Simulation summary

We ran r2SCAN+rVV10//rev-vdW-DF2 on SiH3N(CH3)2 adsorbed on Si-terminated tetragonal MoSi2(112) precovered with 8.1 CO per nm² (slab cell with a surface area of 1.24 nm²) (remark: the same calculation in rev-vdW-DF2 missed its lab check on clean surfaces; the surface itself rearranges; the layer rearranges into a lower form than its reference; the layer has a lower arrangement that the search missed; may include a further rebuilding of the surface) and found that its E_ads (negative if bound) is -0.41 eV. When CF2 adsorbed on α-cristobalite SiO2(101) with 4.9 Cl per nm² (molecular adsorption, coverage 0.61 nm⁻²) is calculated with RPBE-D3//r2SCAN+rVV10 (remark: not checked against measurements; at best metastable, as a reacted form is lower in r2SCAN+rVV10), the adsorption energy E_ads (negative = exothermic) is -0.10 eV. We ran rev-vdW-DF2 on CH3 on Ru(10-15) in the presence of preadsorbed acac (1.8 ligands/nm²) (1.69 nm² cell, acac: acetylacetonate) (remark: this method missed its lab check on clean surfaces) and found that its E_ads (negative if bound) is -2.73 eV. We ran HSE06-D3//r2SCAN+rVV10 on H2O2(ads) on bare β-phase Si3N4(0001) (molecular adsorption, coverage 0.67 nm⁻²) (remark: not checked against measurements; the surface is metastable, as it has a lower form; at best metastable, as a reacted form is lower in r2SCAN+rVV10) and found that its adsorption energy E_ads (negative = exothermic) is -1.98 eV. When CoCl2 adsorbed on Si-terminated CoSi2(111) precovered with 9.0 Cl per nm² (1.12 nm² cell) is calculated with RPBE//rev-vdW-DF2 (remark: the same calculation in rev-vdW-DF2 missed its lab check on clean surfaces; the surface itself rearranges; the layer rearranges into a higher form than its reference, and a lower one may exist; an adsorbed state may be short-lived; may include a further rebuilding of the surface), the E_ads (negative if bound) is 1.05 eV and the adsorption energy relative to that on the clean surface (positive = destabilized) is 3.42 eV. When SiH2(NEt2)2 adsorbed on Si0.5Ge0.5(100), with OH on each dimer's Si and H on its Ge, on alternate sides of the row (molecular adsorption, coverage 0.41 nm⁻²) is calculated with HSE06-D3//r2SCAN+rVV10 (remark: not checked against measurements; one random arrangement of the alloy), the adsorption energy E_ads (negative = exothermic) is -0.92 eV. When NbCl5/Si(111):H, with each top-layer Si bonded to a single H (molecular adsorption, coverage 0.87 nm⁻²) is calculated with rev-vdW-DF2//r2SCAN+rVV10 (remark: not checked against measurements), the adsorption energy E_ads (negative = exothermic) is -0.40 eV. When MeOH adsorbed on hydroxylated α-Al2O3(1-102), with 4.1 terminal OH and 4.1 bridging OH per nm² (coverage 0.82 per nm², intact) is calculated with RPBE-D3//r2SCAN+rVV10 (remark: not checked against measurements), the adsorption energy E_ads (negative = exothermic) is -1.54 eV.